We ran r2SCAN on potassium incorporated on the tin sublattice in α-SnO [P4/nmm, #129] (charge -1, atom: Sn with 4 O at 2.15 to 2.30 Å, 3.7 Å from the defect) and found that its ground-state partial charge on tin from Bader analysis is 1.32 e and its Δq_Bader(Sn) relative to the pristine bulk is 0.00 e.